{"compound": "amorphous InGaZnO4 of low density (5.53 g/cm³)", "system": "O atom (bonded to 1 In, 1 Ga and 1 Zn; 2.90 Å from the defect) at an O vacancy (charge +2; the missing O was bonded to 1 Ga and 2 Zn; nearest metals Zn at 2.2 Å, Ga at 2.3 Å, Zn at 2.5 Å, Zn at 3.1 Å and Ga at 3.7 Å)", "method": "LAK on r2SCAN geometries", "remark": "such values missed their lab check; a learned potential made the glass", "¹⁷O quadrupolar coupling constant C_Q [MHz]": 4.64}
{"compound": "α-quartz SiO2(0001) with a surface concentration of geminal silanols of 9.7 × 10¹⁴ cm⁻²", "system": "ordered monolayer of the silanetriol C2H8O3Si (O-H* + R-Si(OH)3 → O-Si(OH)2R* + H2O, R = ethyl), molecular coverage 4.87 nm⁻², 1 per periodic cell", "method": "r2SCAN+rVV10 on rev-vdW-DF2 geometries", "remark": "not checked against measurements; the silanes aren't cross-linked", "SAM formation energy per molecule vs the unfunctionalized surface and gas-phase precursor (negative if exothermic) [eV]": -0.63}
{"compound": "splitting of surface-bound SiH into adsorbed hydrogen and silicon atoms on Ru(10-15)", "method": "rev-vdW-DF2", "Si-H bond length in the transition state (breaking bond) [Å]": 2.08, "magnitude of the imaginary frequency at the transition state in the rigid-slab approximation [cm⁻¹]": 410, "total net Bader charge of the adsorbed species in the TS geometry [e]": 0.21}